Sn substituted for one Si atom 0.3 Å below the Si-terminated C49-TiSi2(021) surface, a < c < b axis convention by rev-vdW-DF2 (remark: this method missed its lab check on pure metals; the real surface would probably be partly covered by its own adatoms) -> substitutional defect formation energy with chemical potentials from solid α-Sn and solid Si -0.48 eV, energy of segregation from the corresponding site 5.1 Å deep to this site (negative if favorable) -1.74 eV